r2SCAN+U predicts that BiMnSbO6 (P4_2nm) has a volume of 12.4 Å³/atom.
DFT-r2SCAN gives Pd3Cu2Si (Cmmm) an electrons per atom (filled shells, Pd 4d) of 9.4, a band centre from the Fermi level (filled shells, Pd 4d) of -3.69 eV, an electrons per atom (filled shells, Cu 3d) of 9.8, a band centre from the Fermi level (filled shells, Cu 3d) of -2.45 eV, an electrons per atom (filled shells, Si 3p) of 2.8 and a band centre from the Fermi level (filled shells, Si 3p) of -4.99 eV.